Calculated properties

## antiparallel bilayer SnSe2 sliding from AbC AcB to AbC BaC stacking, 2 GPa out-of-plane compression, bottom-to-top site notation, anions capitalized
LDA results
remark: not checked against measurements
monolayer C11^2D: 67.7 N/m
monolayer C12^2D: 17.0 N/m

## van der Waals stack of two oppositely oriented ZrSe2 monolayers in the AbC AcB arrangement, biaxially strained by -4%, stacking written from the bottom layer up, anion sites capitalized
HSE06 on r²SCAN+rVV10 geometries results
remark: not checked against measurements
E_v(Γ) vs. top-surface vacuum level: -5.644 eV
projected weight of the highest-energy valence band state on layer 1 from the bottom: 82 %
projected weight of the highest-energy valence band state on layer 2 from the bottom: 18 %
CBM energy at the M point referenced to the top-surface vacuum level: -5.157 eV
CBM weight on layer 1 from the bottom: 2 %
CBM weight on layer 2 from the bottom: 98 %

## single Mo adatom on one layer of pseudomorphic Pd on Cu(111)
r²SCAN+rVV10 results
remark: not checked against measurements; the search for paths was incomplete; a lower site may have been missed; the adatom is metastable, as it's lower once it enters or rearranges the surface; it may sink or react before it hops; a saddle lies slightly off the traced path; the adatom is partly embedded, or the surface buckles under it; functionals disagree on its spin; the added element's arrangement is assumed
hopping barrier along the easiest diffusion direction: 0.098 eV
barrier for replacement of a surface-layer atom by the adatom (exchange process): 0.253 eV

## Mn segregant at the N-terminated Cu(111)/TiN(111) coincidence interface, solute coverage 1 atom per 0.66 nm², 4:3 coincidence cell, 30° rotation, TiN strained -2.4% and -2.4%
PBEsol results
remark: not checked against measurements; an idealized interface, with no sites tried inside the TiN
E_seg,min (from a bulk Cu substitutional site, negative if bound): -0.79 eV

## Y-substituted wurtzite Al0.75Sc0.25N (8.33% cation-site substitution), single-domain, fully relaxed Al32Sc12Y4N48 supercell, one special quasi-random structure
LDA results
remark: not checked against measurements
elastic stiffness constant C11: 290 GPa
elastic stiffness constant C12: 156 GPa
elastic stiffness constant C13: 135 GPa
elastic stiffness constant C33: 208 GPa
elastic stiffness constant C44: 94 GPa

## PtAl (P213), free-standing 0.34 nm thick (110) film, 6 atomic layers, both faces Al-terminated and cut 0.65 Å above the next Al/Pt layer
RPBE on rescaled r²SCAN geometries results
DOS at E_F: 0.506 states/(eV atom)

## InGaZnO4 (amorphous, low density, 5.53 g/cm³), O atom (bonded to 4 In; 3.26 Å from the defect) at an O vacancy (charge 0; the missing O was bonded to 4 In; nearest metals In at 2.0 Å, In at 2.1 Å, In at 2.5 Å, In at 2.5 Å and Ga at 3.5 Å)
r²SCAN results
remark: such values missed their lab check; a learned potential made the glass
electric quadrupole coupling constant C_Q of the O-17 nucleus: -2.79 MHz
asymmetry parameter of the nuclear quadrupole interaction: 0.88

## tetragonal molybdenum disilicide (I4/mmm), nickel diffusion via vacancies, substituting for Si, as a complex with a vacant Si site
optB86b-vdW on r²SCAN geometries results
remark: not checked against measurements; may not be converged with the cell's size
solute–vacancy binding energy (positive = attractive): -0.50 eV

## free pair of neutral fluorine and lutetium atoms, CM-frame energies, classical scattering off the repulsive wall of the lowest electronic state found
scalar-relativistic CCSD(T) results
remark: not checked against measurements
diffusion cross section at 100 eV: 2.87 Å²
diffusion cross section at 300 eV: 1.78 Å²
diffusion cross section at 1000 eV: 0.947 Å²
diffusion cross section at 3000 eV: 0.468 Å²

## amorphous Al2O3 with 7.2 OH groups/nm², C atom (bonded to H and 2 C; C-C 1.38 to 1.43 Å; one of 4 alike) of intact adsorbed MgCp2, θ = 0.90 nm⁻²
HSE06 ΔSCF on r²SCAN+rVV10 geometries results
remark: not checked against measurements; one small patch, and a learned potential made the glass; the surface is metastable, as it has a lower form; partly dissociated, with a bond stretched by over 18%; a bond of the surface opens
carbon 1s core-electron binding energy shift (ΔCEBE) relative to the C site bonded to H, 2 C and Mg in a free magnesocene molecule: -1.59 eV

## the gas-phase dissociative electron attachment e⁻ + SiH(NiPr2) → SiH + NiPr2⁻
ωB97M-V//ωB97X-D3(BJ) results
remark: not checked against measurements
0 K thermochemical threshold energy: 3.32 eV

## OH-terminated a-MoO3 (4.1 OH/nm²) as a model for molybdenum native oxide, reaction O-H* + MoCp2H2 → O-MoH(C5H5)2* + H2 (MoCp2H2 = bis(cyclopentadienyl)dihydridomolybdenum), 1.46 nm² supercell
r²SCAN+rVV10 results
remark: not checked against measurements; one patch of a glass that a learned potential made
reaction energy between isolated reactants and isolated products: -1.48 eV